## Pd3RuSi4Y2 (No. 115)
DFT-r2SCAN results
N_4d(E_F) of Y in states/(eV·Y atom): 0.52
N_4d(E_F) of Ru in states/(eV·Ru atom): 0.54
N_4d(E_F) of Pd in states/(eV·Pd atom): 0.26
N_3p(E_F) of Si in states/(eV·Si atom): 0.24

## Ce3K3MgSe8 (No. 166)
r2SCAN+rVV10 results
N_5d(E_F) of Ce in states/(eV·Ce atom): 0.007
N_4f(E_F) of Ce in states/(eV·Ce atom): 4.65
N_4p(E_F) of Se in states/(eV·Se atom): 0.005

## AgIr2La5 (No. 140)
DFT-r2SCAN results
N_5d(E_F) of La in states/(eV·La atom): 1.15
N_4f(E_F) of La in states/(eV·La atom): 0.12
N_5d(E_F) of Ir in states/(eV·Ir atom): 0.23
N_4d(E_F) of Ag in states/(eV·Ag atom): 0.039

## Al3HfSc2 (No. 74)
DFT-r2SCAN results
N_3d(E_F) of Sc in states/(eV·Sc atom): 0.97
N_5d(E_F) of Hf in states/(eV·Hf atom): 0.96
N_3p(E_F) of Al in states/(eV·Al atom): 0.25